Calculated properties

At the DFT (r2SCAN) level, Hf6MnSn2 (space group P-62m) shows a formation enthalpy of -0.30 eV per atom. At the DFT (r2SCAN) level, CuPtZr (space group I4mm, No. 107) shows a formation enthalpy of -0.75 eV per atom. At the r²SCAN+U level, Cl₆FrPu₂ (space group C2/m, No. 12) shows a formation enthalpy of -2.38 eV per atom. At the DFT (r2SCAN) level, briartite (Cu₂FeGeS₄) shows a formation enthalpy of -0.47 eV per atom. According to r²SCAN+rVV10, C₃H₁₂NNaO₈P₂ (space group P1̄, No. 2) has a formation enthalpy of -1.09 eV per atom. At the r²SCAN+U+rVV10 level, Br₅CoTl₃ (space group I4/mcm, No. 140) shows a formation enthalpy of -0.86 eV per atom. At the r²SCAN+rVV10 level, BrO₂PbTl (space group P2₁/m, No. 11) shows a formation enthalpy of -0.98 eV per atom. According to DFT (r2SCAN), BeLa₃S₇Sb (space group P6₃, No. 173) has a formation enthalpy of -1.75 eV per atom. According to DFT (r2SCAN), AmCm3(PO4)4 (space group Cm) has a formation enthalpy of -3.10 eV per atom. According to DFT (r2SCAN), C₂Ca₂Rh (space group P3̄m1, No. 164) has a formation enthalpy of -0.36 eV per atom. According to DFT (r2SCAN), Mg₃Pd₂Sr (space group P6/mmm, No. 191) has a formation enthalpy of -0.50 eV per atom. At the r²SCAN+U level, KO₇SeV₂ (space group Pnma, No. 62) shows a formation enthalpy of -2.04 eV per atom. At the DFT (r2SCAN) level, H₂Hg₃K₂O₁₀V₂ (space group C2/m, No. 12) shows a formation enthalpy of -1.60 eV per atom. At the r²SCAN+rVV10 level, HgZnSn2Sb4 (space group I-4) shows a formation enthalpy of -0.02 eV per atom. According to r²SCAN+rVV10, C10H10O4 (space group P-1) has a formation enthalpy of -0.38 eV per atom. At the DFT (r2SCAN) level, Ce₂CsNiS₅ (space group Immm, No. 71) shows a formation enthalpy of -1.73 eV per atom.